DFT results

Calculations on N-site Si in Ga₄PN₃ (space group P4̄3m, No. 215) (1 in 12) with GGA-PBEsol (remark: doubtful) yield a net magnetic moment of the simulation cell (spin only) of 0.259 Bohr magnetons and a maximum local spin moment of 0.039 Bohr magnetons. Calculations on a neutral H interstitial in Al6P5As (space group Pmm2) (24-atom cell) with GGA-PBE (remark: doubtful) yield a net magnetic moment of the simulation cell (spin only) of 0.111 Bohr magnetons and a maximum local spin moment of 0.011 Bohr magnetons. Calculations on Ga substituting for Si (site 3 of 3) in BaSi2 (space group Pnma) (1 in 16) with PBE+D4 (remark: doubtful) yield a net magnetic moment of the simulation cell (spin only) of 0.220 Bohr magnetons and a maximum local spin moment of 0.077 Bohr magnetons. Calculations on a neutral Sb vacancy defect in cubic trilithium antimonide (32-atom cell) with GGA-PBE (remark: doubtful: the moment doesn't fit the electron count, so bands are partly filled on this k-mesh) yield a net magnetic moment of the simulation cell (spin only) of 0.852 Bohr magnetons and a maximum local spin moment of 0.011 Bohr magnetons. Calculations on Si-site B (site 2 of 2) in coesite (silicon(IV) oxide) (1 in 8) with GGA-PBEsol yield a net magnetic moment of the simulation cell (spin only) of 1 Bohr magnetons and a maximum local spin moment of 0.201 Bohr magnetons. With GGA-PBEsol, we obtain for Si-site Sb in disilicon dinitride oxide (space group Cmc2₁, No. 36) (1 in 12) a net magnetic moment of the simulation cell (spin only) of 1 Bohr magnetons and a maximum local spin moment of 0.192 Bohr magnetons. Calculations on In-site Zn (4-fold site) in In₂CS (space group R3m, No. 160) (1 in 14) with GGA-PBEsol (remark: doubtful: a missing or small moment may come from starting with too little spin, or none) yield a net magnetic moment of the simulation cell (spin only) of 0.000 Bohr magnetons and a maximum local spin moment of 0.000 Bohr magnetons. With rev-vdW-DF2, we obtain for a neutral Br vacancy defect in beryllium dibromide (space group Ibam, No. 72) (30-atom cell) a net magnetic moment of the simulation cell (spin only) of 1 Bohr magnetons and a maximum local spin moment of 0.167 Bohr magnetons. Calculations on a neutral Bi vacancy in rhombohedral BiFeO3 (space group R3c) (30-atom cell) with r2SCAN+rVV10 yield a net magnetic moment of the simulation cell (spin only) of 1 Bohr magnetons and a maximum local spin moment of 3.718 Bohr magnetons. Calculations on a neutral Na vacancy defect (11-fold site) in Na₃BN₂ (space group P2₁/c, No. 14) (24-atom cell) with GGA-PBE (remark: doubtful) yield a net magnetic moment of the simulation cell (spin only) of 0.999 Bohr magnetons. Calculations on W-site Sb in MoWS₃Te (space group P3m1, No. 156) (1 in 4) with rev-vdW-DF2 (remark: doubtful) yield a net magnetic moment of the simulation cell (spin only) of 0.254 Bohr magnetons and a maximum local spin moment of 0.050 Bohr magnetons. Calculations on neutral interstitial Co in skutterudite cobalt triarsenide (space group Im3̄, No. 204) (32-atom cell) with r²SCAN yield a net magnetic moment of the simulation cell (spin only) of 0.996 Bohr magnetons and a maximum local spin moment of 0.836 Bohr magnetons.